β-silicon nitride, (V_N–Mg_Si) defect complex, charge -2, spin 1/2, on the N site with 3 Si at a mean 1.73 Å, about Cs symmetry, nucleus: N with 3 Si at 1.72 to 1.78 Å, 4.5 Å from the atom with the most spin by r2SCAN on HSE06 geometries (remark: in a test radical the isotropic part was over 25% off the all-electron value) → isotropic ¹⁴N hfcc 39.6 MHz, b(¹⁴N) in A∥ = a + 2b 4.07 MHz